Calculated properties

MACE-MPA-0 (machine-learned potential) gives GaAlB2As4 (P-42m, #111) an elastic constant C44 of 47.85 GPa, a Poisson's ratio (Hill average) of 0.287, a Vickers hardness (empirical estimate) of 5.947 GPa, a longitudinal speed of sound in a polycrystal of 5.306 km/s, a transverse speed of sound in a polycrystal of 2.901 km/s and an elastic Debye temperature of 363.9 K.
rigid-ion Morse (force field) gives Mg4GeSiO8 (P3m1, #156) (+1.5% biaxial strain in the (10-10) plane) an energy relative to the unstrained cell of 3.257 meV/atom and a mean in-plane stress, positive in tension of 3.105 GPa.